Calculated properties

Formula & Space group & Case & Functional & Result \\
\hline
IrPd3 & Pm-3m & - & r²SCAN-L & density of states within about 0.2 eV of the Fermi level 1.544 states/eV per atom; mean Fermi velocity 3.318 10⁵ m/s \\
LaCu3 & R-3m & on the lattice of SrCu3 & HSE06 & density of states within about 0.2 eV of the Fermi level 0.562 states/eV per atom; mean Fermi velocity 5.086 10⁵ m/s \\
RuSi & #62 & - & HSE06 & density of states within about 0.2 eV of the Fermi level 0.407 states/eV per atom \\
Al3CuIrNi & #99 & - & vdW-DF2 & density of states within about 0.2 eV of the Fermi level 0.295 states/eV per atom; shear modulus (Hill average) 59.56 GPa; Young's modulus (Hill average) 156.2 GPa; elastic constant C11 189.7 GPa; elastic constant C12 116.6 GPa; elastic constant C13 113.1 GPa \\
Hf4N3O & Cmmm & - & LDA & density of states within about 0.2 eV of the Fermi level 0.338 states/eV per atom \\
AlNi6Zr & #123 & +3% isotropic strain within the (110) plane & r2SCAN & density of states within about 0.2 eV of the Fermi level 0.740 states/eV per atom; energy relative to the unstrained cell 22.11 meV/atom; mean in-plane stress, positive in tension 9.530 GPa \\
Ta2Ti3N5 & P-6m2 & - & r²SCAN+D3(BJ)-ATM & density of states within about 0.2 eV of the Fermi level 0.274 states/eV per atom; spin polarisation near the Fermi level -71.43 %; largest spin moment on one atom 0.578 μB \\
MoB2 & Pmmn & - & r²SCAN+SOC & density of states within about 0.2 eV of the Fermi level 0.190 states/eV per atom \\